DFT results

[G0W0 with spin-orbit coupling] GaIn7Te4Se16 (No. 82): calculated bandgap = 2.31 eV